- PbO2 [Pnma], +1.5% biaxial strain in the (010) plane: HSE (remark: doubtful) calculated band-gap energy 0.5 eV; vs experiment: unstrained PbO2 (β, P42/mnm): optical gap = 1.7 eV
- triclinic C$_{8}$H$_{6}$CrO$_{4}$ [P-1, No. 2]: evGW0@r²SCAN calculated band-gap energy 5.0 eV
- HfZrMoSe6 [P312]: rev-vdW-DF2 calculated band-gap energy 0.0 eV
- YC [P63/mmc]: HSE calculated band-gap energy 0.0 eV
- tetragonal RuPt$_{3}$Al$_{4}$ [P4/mmm, No. 123]: TM calculated band-gap energy 0.0 eV
- monoclinic C$_{8}$H$_{4}$N$_{2}$S$_{2}$ [P2$_{1}$/c, No. 14], P = 4.5 GPa: M08-SO calculated band-gap energy 5.8 eV
- fluorite-type SiO2 [Fm-3m]: vdW-DF2 calculated band-gap energy 1.2 eV; vs experiment: SiO2 (amorphous, fused silica): band gap = 8.9 eV
- Sr4CoNi3Ga8 [Cm]: HSE calculated band-gap energy 0.0 eV
- rhombohedral CdSb$_{2}$S$_{4}$ [R-3m, No. 166]: rSCAN calculated band-gap energy 0.9 eV
- ZrHfGa4 [P6/mmm]: HSE12 calculated band-gap energy 0.0 eV
- monoclinic C$_{4}$Se$_{6}$ [P2$_{1}$/c, No. 14]: PBE0 calculated band-gap energy 2.5 eV
- MgSbTe2Br [C2/m]: WC calculated band-gap energy 1.2 eV